Simulation summary

amorphous In2O3, In atom (bonded to 6 O; 3.44 Å from the defect) at an O vacancy holding two H (charge 0; as two H on metals; the missing O was bonded to 4 In; nearest metals In at 2.1 Å, In at 2.2 Å, In at 2.4 Å, In at 2.9 Å and In at 3.9 Å)
functional: r²SCAN
remark: not checked against measurements; a learned potential made the glass; with the core hole its sign may differ
initial-state In 1s binding energy relative to the average for indium in the defect-free film: 0.21 eV
In 1s binding energy shift in the initial-state approximation, relative to the same atom without the defect: -0.11 eV

chlorinated monoclinic HfO2(-111), with 2.3 terminal Cl and 6.9 bridging Cl per nm², recoil ejection of Cl from the surface, kick along the outward normal to the Cl atom, which has 3 Cl-Hf bonds to the surface and lies 0.47 Å below the highest atom, 1.31 nm² cell at 0 K
functional: RPBE on r2SCAN geometries
remark: not checked against measurements
neutral Cl removal energy at frozen geometry: 4.39 eV

amorphous Ga-Zn-O with Ga:Zn = 1:1, O atom (neighbours Ga at 1.83 Å (which has 4 O), Ga at 1.93 Å (4 O), Ga at 1.97 Å (4 O); 2.11 Å from the defect) at an O vacancy (charge +2; the missing O was bonded to 2 Ga and 1 Zn; nearest metals Ga at 1.8 Å, Zn at 2.5 Å, Ga at 2.6 Å, Ga at 2.7 Å and Ga at 3.4 Å)
functional: r²SCAN
remark: such values missed their lab check; a learned potential made the glass; includes a lasting rearrangement of the glass
nuclear quadrupole coupling constant C_Q of ¹⁷O: 5.70 MHz
η (EFG): 0.20

rutile TiO2 (#136), pair made of an aluminum-for-titanium substitution and a fluorine-for-oxygen substitution, charge +1, spin 1/2, about C1 symmetry, nucleus: O with 1 Al at 1.94 Å and 2 Ti at 2.16 to 2.17 Å, with the most spin
functional: PBEsol on HSE06 geometries
isotropic hyperfine interaction with the oxygen-17 nucleus: -22.5 MHz
¹⁷O anisotropic HFCC A_aniso (A∥ = A_iso + 2A_aniso): -81.4 MHz
quadrupolar coupling constant χ of oxygen-17: -7.42 MHz
net unpaired spin inside the atomic Voronoi polyhedron: 0.562 electrons

H3O⁺-assisted hydrolysis of Al(OH)F(H2O)–NHAl(OH)2(H2O) (a cluster mimicking AlN) at the Al–N bond in water, 3 additional explicit water molecules, 1 M etchant, hydrolysis
functional: r2SCAN-D4/SMD//B3LYP-D4
remark: this method missed its lab check; includes the metal's uptake of water; the metal may hold too few waters; forms with a further bridge, which can be much lower, were left out
Gibbs free energy of association of the separated reactants into the reactant complex at 25 °C: -42.9 kJ mol⁻¹
free energy of the activated complex relative to the isolated reactants, Al-N rupture and H transfer, 25 °C: 23.3 kJ mol⁻¹
free energy of the product complex with respect to the isolated reactants at 25 °C: -101.7 kJ mol⁻¹

the reaction Ti(N(CH3)2)2Cl2(g) + 6 SiH3Cl(g) → TiSi2(s) + 4 SiH2Cl2(g) + 2 CH3NCH2(g) + 6 H2(g)
functional: optB88-vdW//rev-vdW-DF2
remark: this method missed its lab check, putting depositions too far uphill
reaction energy (electronic): 2.80 eV
Gibbs free energy of reaction at 200 °C and 1 bar partial pressure of each gas: -0.37 eV
Gibbs free energy of reaction at 300 °C and 1 bar partial pressure of each gas: -0.93 eV
Gibbs free energy of reaction at 400 °C and 1 bar partial pressure of each gas: -1.50 eV

α-cristobalite SiO2(101) with 4.9 NH2 per nm², etch step (*O)2Si(OH)2 + H2O(g) + H2O(g) → (*O)Si(OH)3 + *OH + H2O(g) (H2O breaking the Si-O back bond, with a second H2O as the proton's relay; once the site has reacted with 1 H2O), 1.63 nm² cell
functional: r2SCAN+rVV10
remark: the surface is metastable, as it has a lower form
ZPE(TS) − ZPE(adsorbed reactant): -0.03 eV
ZPE correction to the transition-state energy relative to the separated reactants: 0.18 eV
ZPVE correction to ΔE_coads of the two molecules in the pre-reaction state: 0.21 eV
zero-point energy correction to the reaction energy from separated reactants to separated products: 0.09 eV

CHCH(CH)O(ads) on Rh(100)
functional: rev-vdW-DF2
remark: this method missed its lab check
formation energy relative to CH4(g), H2O(g) and H2(g): 3.61 eV